compound; system; functional; remark; result
clean TiN(100) surface; ordered monolayer of the phosphonic acid C6H7O3P (R-PO(OH)2 → RPO3H* + ½ H2, R = phenyl), 3.2 molecules per nm², 2 per cell; rev-vdW-DF2; -; "⟨N_bonds⟩ (molecule–surface) 2 per molecule; average O(molecule)–Ti(surface) bond distance 2.09 Å"
clean ruthenium (0001) surface; ordered monolayer of the phosphonic acid C2H7O3P (R-PO(OH)2 → RPO3H* + ½ H2, R = ethyl), 4.54 molecules per nm², 2 per cell; rev-vdW-DF2; -; "⟨N_bonds⟩ (molecule–surface) 3 per molecule; average O(molecule)–Ru(surface) bond distance 2.23 Å"
clean Cu₂O(111) surface; ordered monolayer of the amine C6H7N (R-NH2 → RNH2*, R = phenyl), 4.84 molecules per nm², 3 per cell; rev-vdW-DF2; "a non-stoichiometric surface may be more stable; not every molecule is bonded to the surface; includes a rearrangement of the surface"; "⟨N_bonds⟩ (molecule–surface) 0.67 per molecule; average N(molecule)–Cu(surface) bond distance 1.96 Å"
TiO₂(101) (anatase, clean surface); ordered monolayer of the carboxylic acid C3H6O2 (R-COOH → RCOO* + H*, R = ethyl, H* on a surface anion), 5.17 molecules per nm², 2 per cell; rev-vdW-DF2; protons moved, so the layer isn't quite the equation's product; "⟨N_bonds⟩ (molecule–surface) 1 per molecule; average O(molecule)–Ti(surface) bond distance 2.05 Å"
pristine (001) facet of monoclinic-phase WO₃; ordered monolayer of the thiol C2H6S (R-SH → RS* + H*, R = ethyl, H* on a surface anion), 1.84 molecules per nm², 1 per cell; rev-vdW-DF2; protons moved, so the layer isn't quite the equation's product; "⟨N_bonds⟩ (molecule–surface) 1 per molecule; adsorbate–surface S–W bond length 2.80 Å"
bare monoclinic HfO2(-111); ordered monolayer of the amine C6H7N (R-NH2 → RNH2*, R = phenyl), 4.58 molecules per nm², 2 per cell; rev-vdW-DF2; protons moved, so the layer isn't quite the equation's product; "⟨N_bonds⟩ (molecule–surface) 1 per molecule; average N(molecule)–Hf(surface) bond distance 2.30 Å"